Q: What does transition-state theory on optB88-vdW//r2SCAN+rVV10 give for the reaction O-H* + MoO2Cl2 → O-MoO2Cl* + HCl at a full inhibitor layer of 1,2,4-triazole (bound by triazole + OH* → C2H2N3* + H2O; 3.4 per nm²), less one molecule per cell, on a-SiO₂ with a surface OH coverage of 4.1 per nm² (supercell area 1.45 nm², p_gas = 10 Pa) (remark: not checked against measurements; one patch of a glass that a learned potential made; the slab has a lower form; with estimated vibrations)?
A: The Arrhenius activation energy of the reaction from the adsorbed state (400 °C) is 0.88 eV, the log10 of the rate constant of the reaction from the adsorbed state in s⁻¹ (400 °C) is 6.6 and the log10 of the reaction probability per collision (400 °C) is -2.9.

Q: What does transition-state theory on ωB97M-V//r2SCAN+rVV10 give for the reaction N-H* + HfCp(NMe2)3 → N-Hf(C5H5)(NMe2)2* + HNMe2 (HfCp(NMe2)3 = (cyclopentadienyl)tris(dimethylamido)hafnium) at a full inhibitor layer of CF3COOH (bound by CF3COOH + NH2* → C2O2F3* + NH3; 3.4 per nm²), less one molecule per cell, on amorphous Si3N4 with 4.3 NH2 and 4.3 NH per nm² (1.16 nm² cell, gas at 10 Pa) (remark: not checked against measurements; an unconfirmed saddle; its edge-sharing tetrahedra may be unusually reactive; one patch of a glass that a learned potential made; the slab has a lower form; with estimated vibrations)?
A: The Arrhenius activation energy of the reaction from the adsorbed state (250 °C) is 1.42 eV, the log10 of the rate constant of the reaction from the adsorbed state in s⁻¹ (250 °C) is -4.9, the log10 of the reverse rate constant in s⁻¹ (250 °C) is 10.7 and the log10 of the reaction probability per collision (250 °C) is -14.4.